transition-state theory on RPBE//r2SCAN+rVV10 run on α-cristobalite SiO2(101) with 4.9 Q3 silanols (single Si-OH) per nm², reaction Ga-O-H* + HfCl4 → Ga-O-HfCl3* + HCl (next cycle's ligand exchange; following O-H* + GaMe3 → O-GaMe2* + CH4 and then O-GaMe2* + H2O → O-GaMe(OH)* + CH4 and then O-GaMe(OH)* + H2O → O-Ga(OH)2* + CH4; the grafted Ga is bonded to one O and one OH of the surface), slab model with a 1.63 nm² lateral cell (remark: r2SCAN+rVV10 missed its lab check on barriers; the products lie above the transition state) finished: log10 of the surface reaction rate constant in s⁻¹, starting from the adsorbed state, at 100 °C = 2.4, log10 of the surface reaction rate constant in s⁻¹, starting from the adsorbed state, at 200 °C = 4.7, log10 of the surface reaction rate constant in s⁻¹, starting from the adsorbed state, at 300 °C = 6.2, log10 of the surface reaction rate constant in s⁻¹, starting from the adsorbed state, at 400 °C = 7.3
transition-state theory on HSE06-D3(BJ)//r2SCAN+rVV10 run on clean Si(001)-(2×1) with one top-layer Ge neighbour that is not bonded to the reaction site, at the nearest like site, reaction Si2H6(g) → Si2H5* + H* (dissociative adsorption) at the two atoms of one dimer (bare Si and bare Si), slab model with a 2.36 nm² lateral cell (remark: r2SCAN+rVV10 missed its lab check on barriers) finished: log10 of the surface reaction rate constant in s⁻¹, starting from the adsorbed state, at 1000 °C = 10.6
transition-state theory on r2SCAN+rVV10 run on Si(110) surface with all other surface sites capped by H, reaction GeH3CH3(g) → GeH2CH3* + H* (dissociative adsorption) at two bonded surface atoms (bare Si and bare Si), slab model with a 1.25 nm² lateral cell (remark: this method missed its lab check on barriers) finished: log10 of the surface reaction rate constant in s⁻¹, starting from the adsorbed state, at 800 °C = 10.5, log10 of the surface reaction rate constant in s⁻¹, starting from the adsorbed state, at 1000 °C = 10.8
transition-state theory on HSE06-D3(BJ)//r2SCAN+rVV10 with a ωB97M-V cluster correction run on Ge(111), with one H on each top Ge atom, etch step (*Ge)3GeH + HF(g) + NH3(g) → (*Ge)3GeF + H2(g) + NH3(g) (HF replacing H, with NH3 as the proton's relay), 1.25 nm² cell (remark: r2SCAN+rVV10 missed its lab check on barriers) finished: log10 k (k in s⁻¹, reaction from the adsorbed state, 25 °C) = -12.6, log10 k (k in s⁻¹, reaction from the adsorbed state, 250 °C) = -2.2, log10 k (k in s⁻¹, reaction from the adsorbed state, 600 °C) = 3.3